aqueous [V(OH)(H2O)5]⁺, octahedral, quartet | B3LYP-D4/C-PCM with no outer waters | bond distance between vanadium and the hydroxyl oxygen: 2.048 angstrom | shortest V–OH2 bond length: 2.184 angstrom | longest V–OH2 bond length: 2.204 angstrom